Calculated properties

When a C atom (bonded to 3 H and N; one of 6 alike) of intact adsorbed Al(NMe2)3 on Ru(0001), with a full layer of H in fcc hollows (coverage 0.99 per nm²) is calculated with RPBE ΔSCF on r2SCAN+rVV10 geometries (remark: its lab check passed, but had no case like this; a bond of the surface opens), the core-level C 1s binding energy (from the Fermi level, calibrated to one measured line) is 284.95 eV.
When an O atom (bonded to 4 Zn at 1.92 to 2.12 Å) in amorphous ternary oxide containing indium and zinc in a mole ratio of 1 to 5 (defect-free, melt-quenched sample 6) is calculated with r²SCAN (remark: such values missed their lab check; a learned potential made the glass; the sign means little, as η is near 1), the quadrupole coupling C_Q of ¹⁷O is -2.07 MHz and the field-gradient asymmetry η is 0.97.
When the reaction Rh(acac)(cod)* → Rh(cod)* + acac* on Rh(100) (acac: acetylacetonate, cod: 1,5-cyclooctadiene) is calculated with RPBE//rev-vdW-DF2 (remark: the top lies below the separated reactants or products), the activation barrier from the adsorbed reactant is -0.03 eV and the energy of the transition state relative to the gas-phase reactant is -0.01 eV.
When a freestanding 2.94-nm-thick (110)-oriented thin film of moly disilicide in #139 (slab of 13 atomic layers, ordered F adlayer (5.6 atoms/nm²) on the top surface) is calculated with RPBE on rescaled r2SCAN geometries, the density of states at the Fermi level (per atom of the conductor) is 0.199 states/(eV atom).
We ran HSE06 on r2SCAN geometries on a Zn atom (bonded to 4 O; 3.66 Å from the defect) at an O vacancy with one H 2.5 Å away (charge -1; as H on metal; the missing O was bonded to 3 In; the metals nearest to the vacant site are In at 1.9 Å, In at 2.2 Å, In at 2.4 Å, In at 2.5 Å and Ga at 3.6 Å) in a-InGaZnO (In:Ga:Zn = 5:1:6) (remark: such values missed their lab check; a learned potential made the glass; it may ionize in a larger cell; metals trap two of the electrons, and in HSE06 such forms are almost never as stable as charge +1; includes a lasting rearrangement of the glass) and found that its quadrupole coupling C_Q of ⁶⁷Zn is 15.0 MHz.
We ran HSE on Sc(Y) in C-type yttrium(III) oxide (6-fold O-coordinated Y site, mean distance 2.28 Å, total magnetic moment 1 μB for q = +1 and 0 μB for q = 0) (remark: the host also self-traps holes; from an extrapolated curve; such barriers missed their lab check, and real ones can be far lower) and found that its classical capture barrier from the configuration-coordinate curves (hole capture at charge 0) is 0.15 eV and its Marcus capture barrier (hole capture at charge 0) is 0.17 eV.
We ran ωB97M-V/SMD//B3LYP-D4 with no outer waters on the aqueous conversion of [Cu(C5H7O2)2(H2O)2] (octahedral, doublet, ligand bound by 4 carbonyl O) to [Cu(C5H7O2)2] (square planar, doublet, ligand bound by 4 carbonyl O) (balanced by liquid water; ligand, in any protonation state: acetylacetonate) (remark: not checked against measurements) and found that its standard Gibbs energy change at 25 °C is -6.0 kJ/mol.
We ran PBEsol ΔSCF on r2SCAN+rVV10 geometries on a C atom (bonded to O and S, and to 2 Mo of the surface) of intact adsorbed COS on bare Mo(110) (coverage 0.89 per nm²) (remark: not checked against measurements; partly dissociated, with a bond stretched by over 18%; at best metastable, as a reacted form is lower) and found that its core-level C 1s binding-energy shift (relative to C bonded to O and S in gaseous COS, after adding the adsorbate-free surface's work function) is -5.44 eV.
We ran HSE on the N(O)–W(Hf) center in ordered Hf0.5Zr0.5O2 in #7 (polar orthorhombic phase, Hf and Zr in alternate (001) planes, charge -1, spin 1, on the O site with 2 Hf and 2 Zr at a mean 2.19 Å, about C1 symmetry, nucleus: W with 1 N at 2.05 Å and 6 O at 2.06 to 2.30 Å, part of the defect and with the most spin) and found that its net spin on the atom (in its Voronoi cell) is 1.498 electrons, its net s spin on the atom (in its PAW sphere) is 0.069 electrons, its net p spin on the atom (in its PAW sphere) is 0.005 electrons, its net d spin on the atom (in its PAW sphere) is 1.424 electrons and its net f spin on the atom (in its PAW sphere) is 0.001 electrons.
When the reaction Ni(tmeda)Cl2* → NiCl2* + tmeda* on Al/Ni-terminated NiAl(110) precovered with 11.0 H per nm² (1.64 nm² cell, tmeda: tetramethylethylenediamine) is calculated with harmonic transition-state theory on RPBE//rev-vdW-DF2 (remark: any barrier to entering the layer is left out; only an estimate, as no saddle converged; may be too fast, as any rise to the separated fragments isn't counted; may be bound too weakly, as this method favours another spin), the log10 of the reaction probability per collision from the gas (300 °C, if the layer doesn't block it) is -8.5.
When the reaction Hf-O + HCl → Hf-Cl + H-O of one molecule with one Hf-O bond in amorphous phase of Hf2Si2O5N2 (at one 2.02 Å bond picked for a low transition state, with the attacked Hf bonded to 3 O and 2 N, and the leaving O to 1 Si and 1 Hf at an angle of 104° to the bond, with the molecule beside it, before it reacts) is calculated with r2SCAN+rVV10 (remark: a learned potential made the glass), the Bader charge of the attacked Hf is 2.53 e, the Bader charge of the leaving O is -1.49 e, the Bader charge of the molecule's Cl is -0.36 e and the Bader charge of the transferred H is 0.37 e.
We ran G0W0@ωB97X-D3(BJ)//ωB97X-D3(BJ) on gaseous CoH(iPr-amd) (name: (N,N'-diisopropylacetamidinato)hydridocobalt) (remark: not checked against measurements) and found that its binding energy of occupied level 43 (counted from the highest, with levels of like energy grouped) is 25.0 eV, its binding energy of occupied level 44 (counted from the highest, with levels of like energy grouped) is 26.8 eV and its binding energy of occupied level 45 (counted from the highest, with levels of like energy grouped) is 29.1 eV.
We ran r²SCAN on an O atom (bonded to 4 In at 2.13 to 2.29 Å) in In2O3 (amorphous) (defect-free, melt-quenched sample 6) (remark: such values missed their lab check; a learned potential made the glass) and found that its quadrupole coupling C_Q of ¹⁷O is -0.97 MHz and its field-gradient asymmetry η is 0.86.
When the O(i)–O(i) center in hafnium dioxide in #29 (charge +1, spin 1/2, about C1 symmetry, nucleus: Hf with 8 O at 1.99 to 2.28 Å, 2.97 Å from the atom with the most spin) is calculated with PBEsol on HSE06 geometries (remark: this charge is never the stable one; the electron may be partly the host's own; the isotropic part lacks core polarization), the isotropic ¹⁷⁷Hf hyperfine coupling a is 11.3 MHz and the axial ¹⁷⁷Hf hyperfine coupling b (A∥ = a + 2b) is 1.78 MHz.
When a Zn atom (bonded to 5 O; to 4 O without the defect; 3.53 Å from the defect) at interstitial H (charge +1; as a hydroxyl; nearest metals Ga at 2.4 Å, Ga at 2.5 Å, Ga at 2.6 Å, In at 2.8 Å and Zn at 2.8 Å) in a-InGaZnO (In:Ga:Zn = 2:3:1) is calculated with LAK on r2SCAN geometries (remark: such values missed their lab check; a learned potential made the glass), the quadrupole coupling C_Q of ⁶⁷Zn is 10.9 MHz.
We ran r²SCAN on an In atom (bonded to 5 O; 3.75 Å from the defect) at interstitial H (charge -1; as a hydroxyl; nearest metals In at 2.7 Å, In at 2.8 Å, Zn at 2.9 Å, In at 3.2 Å and In at 3.3 Å) in amorphous In-Ga-Zn oxide (In:Ga:Zn = 10:1:1) (remark: such values missed their lab check, which had only other elements; a learned potential made the glass; it may ionize in a larger cell; metals trap two of the electrons, and in HSE06 such forms are almost never as stable as charge +1) and found that its quadrupole coupling C_Q of ¹¹⁵In is -196 MHz and its field-gradient asymmetry η is 0.43.
We ran rev-vdW-DF2 on the dissociation of adsorbed SiH2I2 into adsorbed SiH2I and I on the Cl-covered, Si-terminated NiSi2(111) surface (7.8 Cl nm⁻²) (slab cell with a surface area of 1.15 nm²) (remark: this method missed its lab check on clean surfaces' barriers; the surface itself rearranges; the layer rearranges into a higher form than its reference, and a lower one may exist; the barrier may be too high, as the path starts above the reactants' lowest state) and found that its reverse activation barrier from the separately adsorbed products is 0.92 eV.
When the reaction C6H6* → cyclo[CCHCHCHCHCH]* + H* on Si-terminated Mo3Si(110) precovered with 17.7 Si per nm² (slab cell with a surface area of 1.35 nm²) is calculated with RPBE//rev-vdW-DF2 (remark: the surface itself rearranges; the layer rearranges into a lower form than its reference; the search may have missed a lower arrangement of the layer), the reverse activation barrier from the separately adsorbed products is 1.28 eV.
We ran binary-encounter-Bethe (BEB) theory on G0W0 levels//ωB97X-D3(BJ) on gaseous GaH2(SiMe3) (name: dihydrido(trimethylsilyl)gallium) (remark: not checked against measurements) and found that its total electron-impact ionization cross section at 10 eV is 0.192 Å², its total electron-impact ionization cross section at 12 eV is 0.988 Å², its total electron-impact ionization cross section at 15 eV is 2.93 Å², its total electron-impact ionization cross section at 20 eV is 7.27 Å², its total electron-impact ionization cross section at 30 eV is 12.9 Å² and its total electron-impact ionization cross section at 50 eV is 17.0 Å².
When the Ni adatom on freestanding monolayer buckled arsenene is calculated with r2SCAN+rVV10 (remark: not checked against measurements), the binding energy of the free neutral atom to the sheet (positive if bound) is 3.44 eV.
We ran r²SCAN on an O atom (bonded to 3 Ga; 2.92 Å from the defect) at an O vacancy holding one H (charge +1; as H on metal; the missing O was bonded to 1 In and 2 Ga; nearest metals Ga at 1.7 Å, In at 2.2 Å, Ga at 2.8 Å, Ga at 3.0 Å and Ga at 3.3 Å) in amorphous ternary oxide containing indium and gallium in a mole ratio of 1 to 5 (remark: not checked against measurements; a learned potential made the glass; includes a lasting rearrangement of the glass; without the cell's charged background, about 0.2 eV higher per unit of positive charge; with the core hole its sign may differ) and found that its initial-state O 1s binding-energy shift (relative to its element's mean in the defect-free film) is -0.02 eV and its initial-state O 1s binding-energy shift (relative to the same atom without the defect) is -0.09 eV.
We ran PBEsol on HSE06 geometries on Bi on Si's site in diamond cubic Si in Fd-3m (charge 0, spin 1/2, about Td symmetry, nucleus: Si with 4 Si at 2.36 Å, 6.8 Å from the atom with the most spin, mean of 4 alike) (remark: the cell is far too small for this state) and found that its net spin on the atom (in its Voronoi cell) is 0.002 electrons.
When the reaction HCl(g) → HCl(surface, split or whole) on HCl-exposed hydroxylated m-ZrO2(-111) (starting surface 4.5 bridging OH/nm², HCl uptake 3.0 per nm²) (1.33 nm² slab cell) is calculated with RPBE//r2SCAN+rVV10 (remark: not checked against measurements; a rebuilt layer, which a real surface needn't reach), the mean reaction energy (from zero up to this coverage) is -1.09 eV and the mean reaction energy (from 1.5 per nm² up to this coverage) is -0.97 eV.
We ran r2SCAN+rVV10//rev-vdW-DF2 on SiHCl2 adsorbed on Ni/Si-terminated NiSi(111) precovered with 1.3 iPr-amd per nm² (1.54 nm² cell, iPr-amd: N,N'-diisopropylacetamidinate) (remark: the same calculation in rev-vdW-DF2 missed its lab check on clean surfaces; the clean surface's cell may differ in width) and found that its change in adsorption energy from the clean surface (positive if weaker) is 0.01 eV.
When the cleavage of the Ta–O bond by aqueous HF2⁻ in the TaO(OH)2-OTaO(OH)2 cluster model of Ta2O5 (4 added explicit waters, c(etchant) = 1 mol/L, via initial addition of the new group to the metal) is calculated with ωB97M-V/C-PCM//B3LYP-D4 (remark: this method missed its lab check; the change with temperature is unreliable; the metal has fewer neighbors than in many solids, so may react far more easily than its film; the metal may hold too few waters; ωB97M-V's barriers on metals are below measured ones; forms with a further bridge, which can be much lower, were left out), the log10 of the Eyring rate per bond in s⁻¹ (80 °C, 1 mol/L of etchant) is 2.3.
When the P(Si)–V(Si) center in zincblende carborundum (3C polytype, charge -1, Cs symmetry, local vibrational mode: the highest of 3, mainly a stretch of C-P) is calculated with RPBE at r2SCAN's lattice (remark: may lie within the host's longitudinal optical band), the harmonic wavenumber is 975 cm-1.
When a Xe atom (in FXe; bonded to F, and to O of the surface) of reacted XeF2 (split into FXe (on O) and F (on Zn)) on fluorinated wurtzite ZnO(10-10) (F coverage 11.9 nm⁻²) (areal coverage of 0.75 per square nanometer) is calculated with r2SCAN ΔSCF on r2SCAN+rVV10 geometries (remark: not checked against measurements; the surface is metastable, as it has a lower form; other products may be lower), the initial-state part of the Xe 3d5/2 shift (relative to Xe bonded to 2 F in gaseous XeF2) is 0.59 eV.
When an ordered monolayer of the silanetriol C12H28O3Si (O-H* + R-Si(OH)3 → O-Si(OH)2R* + H2O, R = dodecyl) on β-Si3N4(0001) with 6.0 OH and 6.0 NH per nm² is calculated with rev-vdW-DF2 (remark: not checked against measurements; the silanes aren't cross-linked; the uncoated surface has a lower, rebuilt form; a small difference, which magnifies errors), the reaction energy per added molecule (on going from 2.00 to 4.00 per nm², negative if favourable) is -1.0 eV.
When the reaction SiI3OCH3* → SiI2OCH3* + I* on Si-terminated NbSi2(10-12) precovered with 11.7 O per nm² (1.53 nm² cell) is calculated with harmonic transition-state theory on rev-vdW-DF2 (remark: this method missed its lab check on clean surfaces' barriers; the layer has a lower arrangement that the search missed; the surface itself rearranges; the layer rearranges into a higher form than its reference, and a lower one may exist; may include a further rebuilding of the surface; any barrier to entering the layer is left out), the log10 of the reaction probability per collision from the gas (300 °C, if the layer doesn't block it) is -5.2.
We ran HSE on Hf_Si close to the HfO2–Si(001) interface (0.4 Angstrom into the amorphous HfO2 layer from interface 2, the lower Si(001) surface facing HfO2, site bonded to 2 O + 2 Si) (remark: one site in one model; includes a wider rearrangement of the stack; this method missed its lab check) and found that its effective correlation energy U (charge 0) is 1.30 eV.
We ran DD-r2SCAN on Ti on Al's site in wurtzite AlN in P63mc (net spin 0 μB at charge +1 and 1 μB at charge 0) and found that its mass-weighted displacement ΔQ between the charge states (+1/0) is 1.04 amu^½ Å and its largest displacement of an atom between the charge states (+1/0) is 0.10 Å.
When Be on C's site next to Sn on C's site in C in Fd-3m (charge +1, spin 1/2, about Cs symmetry, nucleus: C with 4 C at 1.50 to 1.55 Å, 1.5 Å from the atom with the most spin, mean of 2 alike) is calculated with DD-PBE0 on HSE06 geometries, the isotropic ¹³C hyperfine coupling a is -6.70 MHz, the axial ¹³C hyperfine coupling b (A∥ = a + 2b) is 1.25 MHz and the net spin on the atom (in its Voronoi cell) is 0.004 electrons.